| crystal | case | method | remark | result |
|---|---|---|---|---|
| the reaction SiH2SiH2* → 2 SiH2* on Si-terminated HfSi(210) (axes b < c < a) | - | RPBE//rev-vdW-DF2 | not checked against measurements | ΔEr (each adsorbed species calculated separately) 0.25 eV |
| reaction Ru(CH2C(CH)CH2)(CO)3* → Ru(CO)3* + CH2C(CH)CH2* on Ru(0001) precovered with 12.6 O per nm² | 1.59 nm² cell | RPBE//rev-vdW-DF2 | this method puts whole depositions too far uphill | ΔEr (each adsorbed species calculated separately) -0.96 eV |
| the reaction Pt(CH2CHCH2)2* + H* → Pt(CH2CHCH2)* + CH3CHCH2* on Pt(111) | - | r²SCAN+rVV10//rev-vdW-DF2 | this method puts whole depositions too far uphill | ΔEr (each adsorbed species calculated separately) -0.01 eV |
| loss of one O atom from adsorbed HCHO to the Rh(111) surface, leaving CH2* and O*, at a chlorine precoverage of 6.0 atoms per nm² | 1.01 nm² cell | RPBE//rev-vdW-DF2 | not checked against measurements | ΔEr (each adsorbed species calculated separately) 0.36 eV |
| ZrN (100) surface, no adsorbates | etch step *NH2 + *NH → *N + NH3(g) (NH3 forming from NH2 and a neighbouring NH; once the site has reacted with 3 HF), 1.36 nm² cell | r²SCAN+rVV10 | not checked against measurements; its electronic state is in doubt; the initial surface may have a lower form | overall reaction energy to the desorbed products 1.01 eV; reaction energy with the products still adsorbed -0.59 eV |
| formation of Ta(CH3OH)(CH3O)4N* from Ta(CH3O)5(NH)* on the N-terminated (10-11) facet of ε-phase TaN | - | r²SCAN+rVV10//rev-vdW-DF2 | this method puts whole depositions too far uphill | ΔEr (each adsorbed species calculated separately) 0.65 eV |
| clean cobalt (0001) surface | reaction ZnEt2 → ZnEt* + Et* (dissociative adsorption), 0.84 nm² cell | rev-vdW-DF2//r²SCAN+rVV10 | not checked against measurements | ΔE_rxn from the separated reactants to the product -1.92 eV |
| decomposition of SiCl4* to SiCl3* + Cl* over silicon-terminated Mo3Si(110) with preadsorbed carbon (8.9 atoms/nm²) | 1.35 nm² cell | rev-vdW-DF2 | not checked against measurements; the surface itself rearranges; an adsorbed state may be short-lived; may include a further rebuilding of the surface | ΔEr (each adsorbed species calculated separately) -1.21 eV |
| the reaction SiH2Br2* → SiH2Br* + Br* on Mo/Si-terminated tetragonal MoSi2(110) | - | rev-vdW-DF2 | not checked against measurements | ΔEr (each adsorbed species calculated separately) -0.13 eV |
| reaction CO* → C* + O* on Mo(110) precovered with 2.3 acac per nm² | 1.75 nm² cell, acac: acetylacetonate | RPBE//rev-vdW-DF2 | not checked against measurements; the layer has a lower arrangement that the search missed | ΔEr (each adsorbed species calculated separately) -1.39 eV |
| SiH3N(CH3)2* → N(CH3)2* + SiH3* on Si-precovered (14.4 nm⁻²) Ru/Si-terminated CsCl-type RuSi(110) | 0.97 nm² cell | optB88-vdW//rev-vdW-DF2 | not checked against measurements; the surface itself rearranges | ΔEr (each adsorbed species calculated separately) -0.37 eV |
| CH3C(CH2)OH* → CH3C(CH)OH* + H* on the Al-terminated NiAl(100) surface | - | rev-vdW-DF2 | not checked against measurements | ΔEr (each adsorbed species calculated separately) 0.45 eV |
| surface dissociation step CNH2* + * → CNH* + H* on Al/Ru-terminated RuAl(110) | - | r²SCAN+rVV10//rev-vdW-DF2 | not checked against measurements; the slab's lower magnetic state isn't used | ΔEr (each adsorbed species calculated separately) -0.02 eV |
| reaction Ni(Cp)* → Ni(cyclo[CCHCHCHCH])* + H* on Al-terminated Ni2Al3(10-11) | - | RPBE//rev-vdW-DF2 | this method puts whole depositions too far uphill | ΔEr (each adsorbed species calculated separately) 0.33 eV |
| dissociation of adsorbed SiBrCH3 into adsorbed CH3 and SiBr on the Si-terminated Mo5Si3(110) surface | - | RPBE//rev-vdW-DF2 | not checked against measurements | ΔEr (each adsorbed species calculated separately) 0.38 eV |
| CH3OH* → CH3O* + H* on Ir(100) | - | RPBE//rev-vdW-DF2 | not checked against measurements | ΔEr (each adsorbed species calculated separately) -0.26 eV |